1. BeCdSnO4 (I-4): DFT (r2SCAN) volume 13.4 Å³ per atom
2. Cu2HgTiS4 (I-42m): hybrid DFT (HSE06) theoretical smallest direct gap 1.487 eV, hole mass (harmonic mean over directions) 0.710 m_e
3. Cd4MgSTe4 (R3m): DFT (r2SCAN) energy of formation -0.69 eV per atom
4. C24H15F6O8AsS8 (P-1): HSE06+D3 theoretical smallest direct gap 0.359 eV
5. Hf5Ga6 (Cmmm): PET-MAD-S 1.6 (machine-learned potential) volume 18.1 Å³ per atom
6. Fe3PtPdNi7 (Pmmm), [010], [001] shear strain component = +5.4%: BEEF-vdW net moment 1.15 μB per atom
7. CaAl2Po4 (I422): PET-MAD-S 1.6 (machine-learned potential) lowest optical phonon at the zone centre (negative if imaginary) 38.12 cm⁻¹
8. 1T-VSe2, under 0.5 GPa: r2SCAN+D3(BJ) volume 20.0 Å³ per atom
9. HfZrO2Se2 (Pmm2): DFT (PBEsol) lattice constant a 3.930 Å, lattice constant b 3.943 Å, lattice constant c 7.564 Å, density 6.512 g/cm³, mean distance to the nearest neighbour 2.219 Å, shortest distance from Hf to its first shell of neighbours 1.972 Å
10. SnSi8C (R3m), at 3 GPa: DFT (r2SCAN) (remark: doubtful) density of states within about 0.2 eV of the Fermi level 0.108 states/eV per atom
11. AuS2Cl (C2221), in the unit cell of AuS2Br: HSE06+D3 theoretical band gap 1.87 eV
12. Sr2Co3Sb4 (P-4m2): DFT (PBEsol) energy of formation -0.42 eV per atom